Simulation summary

Calculations on the reaction [C2H4S2]H* + HfCl4 → [C2H4S2]HfCl3* + HCl at a full inhibitor layer of 1,2-ethanedithiol (bound by ethanedithiol + OH* → C2H5S2* + H2O; 3.3 per nm²), less one molecule per cell, on amorphous HfO₂ with 6.7 OH per 100 Å² of surface (A = 1.19 nm², P = 10 Pa) with transition-state theory on r2SCAN+rVV10 (remark: not checked against measurements; one patch of a glass that a learned potential made; with estimated vibrations) yield a log10 of the pre-exponential factor for the reaction from the adsorbed state in s⁻¹ at 250 °C of 13.8 and a log10 of the rate constant from the adsorbed state in s⁻¹ at 250 °C of 1.8.
With optB88-vdW//r2SCAN+rVV10, we obtain for the reaction [C9H15N2]* + Ru(tmm)(CO)3 → [C9H15N2]Ru(tmm)(CO)2* + CO (Ru(tmm)(CO)3 = tricarbonyl(trimethylenemethane)ruthenium) at a full inhibitor layer of 1,3-diisopropylimidazol-2-ylidene (bound by IiPr → C9H15N2* + ½ H2; 1.7 per nm²) on clean TiN(100) (1.78 nm² surface unit cell) (remark: not checked against measurements; from a constrained structure, not a true saddle; its electronic state is in doubt) a transition-state energy relative to the separated reactants of 3.63 eV and an E_a from the adsorbed state of 4.61 eV.
With r2SCAN+rVV10, we obtain for Co(CO)3(NO) adsorbed on a full inhibitor layer of aniline (bound by aniline → C6H6N* + ½ H2; 5.4 per nm²) on bare Cu(111) (1.48 nm² cell) a shortest distance from the molecule's O to an inhibitor's H of 2.66 angstrom, a vertical position of the precursor's Co atom relative to the topmost non-hydrogen atom of the unperturbed layer, positive above of 4.0 angstrom and a net Bader charge of the adsorbed molecule of -0.01 e.
Calculations on the reaction O-[C4H12NSi]* + MoCl5 → O-MoCl4* + [C4H12NSi]Cl at a full inhibitor layer of bis(dimethylamino)dimethylsilane (bound by SiMe2(NMe2)2 + H* → SiC4H12N* + C2H7N; 1.8 per nm²) on amorphous Al₂O₃ with 7.2 OH per 100 Å² of surface (A = 1.11 nm², P = 10 Pa) with transition-state theory on r2SCAN+rVV10 (remark: not checked against measurements; an unconfirmed saddle; one patch of a glass that a learned potential made; other bonds change too; the slab has a lower form; with estimated vibrations) yield a log10 of the pre-exponential factor for the reaction from the adsorbed state in s⁻¹ at 400 °C of 11.5 and a log10 of the rate constant from the adsorbed state in s⁻¹ at 400 °C of 4.0.